When the reaction O-H* + Si(OH)(OtBu)3 → O-Si(OH)(OtBu)2* + tBuOH (Si(OH)(OtBu)3 = tris(tert-butoxy)(hydroxy)silane) on model SiOCH: methylated a-SiO₂, 2.8 Si-CH₃ nm⁻², 1.4 OH nm⁻² (1.45 nm² periodic slab, gas held at 10 Pa) is calculated with transition-state theory on rev-vdW-DF2//r2SCAN+rVV10 (remark: this method missed its lab check on sticking probabilities; one patch of a glass that a learned potential made; the slab may have a lower form), the Arrhenius activation energy Ea with the adsorbed state as initial state, T = 250 °C is 1.11 eV, the log10 of the first-order rate constant for reaction of the adsorbed species, in s⁻¹, at 250 °C is 1.1, the log10 of the back-reaction rate constant in s⁻¹ at 250 °C is 1.8 and the log10 of the reaction probability per surface collision at 250 °C is -10.3.